## MnSb4, slab model of the (110) surface, about 8 Å thick, with Bi for the outermost Sb
LDA (VWN) results
net magnetic moment μ: 0.7 Bohr magnetons per atom

## MnO, (001) film, about 11 Å thick
PBEsol results
remark: not the ground state
net magnetic moment μ: 2.4 Bohr magnetons per atom

## MnCoBaGe2 (space group Fdd2), (010) face, 5.3 Å film
PW91 results
net magnetic moment μ: 0.8 Bohr magnetons per atom

## CsCl-type TiCo, (110) face, 4.2 Å film
r2SCAN results
remark: doubtful
net magnetic moment μ: 0.0 Bohr magnetons per atom

## monoclinic potassium trifluorochromate(II)
LDA results
net magnetic moment μ: 0.8 Bohr magnetons per atom

## Ni2MnGa, (100) film, about 8 Å thick ({110} on the underlying tetragonal axes)
PBEsol results
net magnetic moment μ: 1.0 Bohr magnetons per atom

## CuNi2 (space group P-3m1)
PBE results
net magnetic moment μ: 0.3 Bohr magnetons per atom

## Cr2VCs3F12 (space group Amm2)
PBE results
net magnetic moment μ: 0.4 Bohr magnetons per atom

## copper(II) metavanadate (space group P-1), (100) face, 13.8 Å film
LDA+U results
net magnetic moment μ: 0.1 Bohr magnetons per atom

## cobalt metal (space group Fm-3m), (111) face, 6.1 Å film
revPBE results
net magnetic moment μ: 1.8 Bohr magnetons per atom

## TiMnZnPb (space group Pmm2), (110) surface, 9.4 Å film
PBE results
remark: doubtful
net magnetic moment μ: 0.6 Bohr magnetons per atom

## MgAgAs-type NiErSb
PBEsol results
net magnetic moment μ: 0.9 Bohr magnetons per atom